Crystal	Space group	System	Method	Result
PtTi6Ge	Pm-3	-	DFT-r2SCAN	ΔEf -0.58 eV atom⁻¹
VTa2LuB8	P6/mmm	-	DFT-r2SCAN	D_calc 10.19 g cm⁻³; cohesive energy (E_coh) 7.00 eV atom⁻¹; electronic DOS g(EF) 0.22 per eV per atom
YTeI	C2/m	-	r²SCAN+D4	D_calc 4.93 g cm⁻³
PbFe3	Pm-3m	-	DFT-r2SCAN	ΔEf 0.36 eV atom⁻¹
inverse perovskite BaLiF3	-	compare: mixture	RPBE against the same mixture	energy above the competing-phase mixture (RPBE) 54 meV/atom
SrHgO2	R-3m	-	DFT-PBE	ΔEf -1.71 eV atom⁻¹
LiNbO3-type NiPbO3	-	-	DFT-PBE	D_calc 8.74 g cm⁻³; formation energy with respect to competing phases 88 meV/atom; cohesive energy (E_coh) 4.21 eV atom⁻¹; electronic DOS g(EF) 0.26 per eV per atom
BiRbO3	Cmmm	-	DFT-HSE06	theoretical electronic band gap 0.00 eV